Computed values

| Compound | Space group | Case | Functional | Remark | Result |
|---|---|---|---|---|---|
| densified amorphous SiO2 | - | reaction Si-O + HF → Si-F + H-O of one molecule with one Si-O bond, at one 1.62 Å bond picked as typical, with the attacked Si bonded to 4 O, and the leaving O to 2 Si at an angle of 139° to the bond | r²SCAN on r²SCAN+rVV10 geometries | the same calculation in r2SCAN+rVV10 missed its lab check on reaction energies; the glass is a bond-switching model; the attacked bond doesn't fully break | overall reaction energy from the free gas molecule and guest-free glass to the product (negative if downhill) 0.75 eV |
| SiOCN glass (H atomic fraction 11%, model stoichiometry Si$_{40}$O$_{40}$N$_{18}$C$_{10}$H$_{14}$) | - | one CH4 molecule, at one cell's bottleneck, in a ring of 11 Si, 2 C, 2 N and 7 O atoms, centred 2.29 Å from the nearest atom of the undisturbed glass, closest contact H to H 1.88 Å | r²SCAN on r²SCAN+rVV10 geometries | not checked against measurements; the glass is a bond-switching model | E$_{TS}$ − E$_{gas}$ for permeation (TS: highest point of the easiest path through the glass, gas: free-gas reference state) 0.58 eV; percolation barrier for diffusion through the glass, measured from the deepest site 0.71 eV |
| amorphous indium-gallium oxide (2:1 In:Ga) | - | Ga atom (bonded to 4 O; 3.02 Å from the defect) at interstitial H (charge -1; as H on metal; nearest metals Ga at 1.8 Å, In at 1.8 Å, In at 2.9 Å, Ga at 3.0 Å and Ga at 3.3 Å) | DFT-r2SCAN | such values missed their lab check; a learned potential made the glass; usually not the lowest form at this charge | C_Q (e²qQ/h) of ⁷¹Ga -10.6 MHz; quadrupolar asymmetry parameter η$_Q$ 0.71 |
| hydroxylated α-Al$_2$O$_3$(0001) slab carrying 15.3 bridging OH groups per square nanometer of surface | - | surface O atom (bonded to 2 Al, and to Zn of the adsorbate; accepting an H bond from O; 0.1 Å below the adsorbate-free surface's top heavy atom) beside the adsorbed product of the step O-H* + ZnEt2 → O-ZnEt* + C2H6, areal coverage of 0.73 per square nanometer | HSE06 ΔSCF on r²SCAN+rVV10 geometries | its lab check passed, but had no case like this; the product may have lower forms | O 1s BE (vs. E$_{vac}$ of the adsorbate-free surface, one-point calibration to experiment) 533.37 eV; XPS chemical shift of O 1s from the substrate component -0.78 eV |
| PtSi (platinum silicide) | #62 | (001) surface, outer planes as cut: Pt/Pt/Si/Si at depths of 0.0/0.7/1.3/2.3 Å, axes: 5.7 × 3.6 × 6.0 Å | rev-vdW-DF2 | not checked against measurements | surface energy σ (at mid-range chemical potentials) 1.95 J/m²; surface energy σ (Si-poor limit) 1.75 J/m²; surface energy σ (Si-rich limit) 2.16 J/m² |
| the gas-phase ion-pair formation e⁻ + InH(NH2)2 → In(NH2)2⁺ + H⁻ + e⁻ | - | - | PBE0-D3(BJ)//ωB97X-D3(BJ) | not checked against measurements | thermochemical threshold E$_{th}$(0 K) 8.96 eV |
| H segregant at the coincidence interface between Mo(110) and β-Si$_3$N$_4$(0001) | - | solute coverage 1 atom per 1.05 nm², 15:2 coincidence cell, 19.5° rotation, Si$_3$N$_4$ strained 3.6% and 1.5% | RPBE | the same calculation in r2SCAN missed its lab check; an idealized interface, with no sites tried inside the Si3N4; the fracture surfaces are metastable | Rice-Wang change in cleavage work per impurity atom (negative when embrittling), impurity left on the Mo side of the cleaved interface -0.30 eV |
| cubic diamond (C) | - | substitutional Ga, total magnetization (μB): 1 for q = 0, 0 for q = -1 | DD-r²SCAN | - | (0/−) acceptor level above the valence band 1.13 eV; (0/−) acceptor level below the conduction band 4.46 eV |
| otherwise H-covered Si(001)-2×1, with its top two layers of Ge | - | reaction Cl* + H* → HCl(g) (recombinative desorption) at neighbouring atoms of two dimers in one row (Ge-Cl and Ge-H), surface supercell of 2.36 nm² | transition-state theory on HSE06-D3(BJ)//r²SCAN+rVV10 | r2SCAN+rVV10 missed its lab check on barriers; the products lie above the transition state; the saddle may be that of another motion | log10 k (k in s⁻¹) at 400 °C -0.9; log10 k (k in s⁻¹) at 600 °C 2.7; log10 k (k in s⁻¹) at 800 °C 4.9; log10 k (k in s⁻¹) at 1000 °C 6.4 |
| gas-phase dissociative ionization e⁻ + SnH2(NCMe) → SnH(NCMe) + H⁺ + 2 e⁻ | - | NCMe: acetonitrile | ωB97M-V//ωB97X-D3(BJ) | not checked against measurements | thermochemical threshold E$_{th}$(0 K) 16.17 eV |
| monoclinic ZrO$_2$ | - | H interstitial adjacent to F substituting for O, charge +1, spin 1/2, on the O site with 3 Zr at a mean 2.09 Å, about C1 symmetry, nucleus: Zr with 7 O at 2.05 to 2.25 Å, 3.34 Å from the atom with the most spin | DFT-HSE06 | not checked against measurements; this charge is never the stable one | C$_Q$(⁹¹Zr) -30.3 MHz; electric field gradient asymmetry parameter 0.59 |
| gas-phase dissociative ionization e⁻ + HfMe4 → HfMe3 + CH3⁺ + 2 e⁻ | - | - | r²SCAN-D4//ωB97X-D3(BJ) | not checked against measurements | thermochemical threshold E$_{th}$(0 K) 13.46 eV |
| clean Mo(110) | - | reaction [C4H9S]* + Mo(C6H6)2 → [C4H9S]Mo(C6H6)* + C6H6 at a full inhibitor layer of butanethiol (bound by BuSH → C4H9S* + ½ H2; 5.9 per nm²), in-plane cell area 1.54 nm², pressure of the gas 10 Pa | transition-state theory on rev-vdW-DF2//r²SCAN+rVV10 | not checked against measurements; a structure isn't fully relaxed; from a constrained structure, not a true saddle; the final products' energy is unknown; with estimated vibrations | log10 of the net turnover frequency in s⁻¹ at 150 °C, neglecting competing reactions -79.1; log10 of the net turnover frequency in s⁻¹ at 250 °C, neglecting competing reactions -64.1; log10 of the net turnover frequency in s⁻¹ at 350 °C, neglecting competing reactions -53.9 |
| surface step Al(Me-amd)(C$_2$H$_5$)* → Al(C$_2$H$_5$)* + Me-amd* on the Al/Sc-terminated Al$_3$Sc(111) surface | - | Me-amd: N,N'-dimethylacetamidinate | r²SCAN+rVV10//rev-vdW-DF2 | this method puts whole depositions too far uphill | surface reaction energy ΔE, each adsorbate in its own cell -0.06 eV |
| antiphase boundary on (0 0 1) with displacement vector 1/2[1 0 0] in fluorite AuAl2 | - | - | DFT-PBEsol | not checked against measurements | APB energy 0.641 J/m² |
| wurtzite-type AlN doped with hafnium on 2.08% of the cation sites and carbon on 2.08% of the anion sites | - | no applied stress, one SQS realization with cell contents Al$_{47}$HfCN$_{47}$, uniformly poled (one domain) | DFT-r2SCAN | not checked against measurements | piezoelectric tensor component e$_{33}$ 1.70 C/m2; piezoelectric tensor component e$_{31}$ -0.62 C/m2; piezoelectric tensor component e$_{15}$ -0.28 C/m2; effective e$_{31}$ of a clamped film -1.11 C/m2 |